[EAM (force field)] hcp Ru (P63/mmc), at 2 GPa (remark: without LO-TO splitting): ω_max(Γ) = 315 1/cm
[HSE06@PBE] wurtzite BeO (P63mc), -0.5% biaxial strain in the (0001) plane: computed energy gap = 9.62 eV; vs experimental value: unstrained BeO (P63mc): band gap 10.6 eV
[SCAN] cubic perovskite BaCrO3 (Pm-3m) (remark: not the ground state): formation energy from the elements = -2.63 eV atom⁻¹
[PBEsol+SOC] SnCdS2 (P4/mmm), +3% uniaxial strain along [100], other dimensions held: electronic DOS in a window of about ±0.2 eV centered on the Fermi energy = 0.189 states/eV per atom, Fermi velocity averaged over the Fermi surface = 6.421 10⁵ m/s